Simulation summary

## tetragonal SrCu₂O₂(100) on top of zinc-blende BeTe(110)
r²SCAN+rVV10 results
ideal work of separation (W_sep): 0.44 J m⁻²
shortest interatomic distance across the interface: 2.30 angstrom
interface dipole (ID): -0.23 eV

## largely disordered Ir₃Pb/Al₂O₃ stack
r²SCAN results
remark: a learned potential made the glass
workfunction of the detached gate metal: 4.282 eV
unrelaxed work of separation: 0.874 J m⁻²

## GaSb(110)/IrGa interface
r²SCAN results
specific interfacial energy: 0.57 J m⁻²

## ScCu on AlN(0001)
r²SCAN results
specific interfacial energy: 1.18 J m⁻²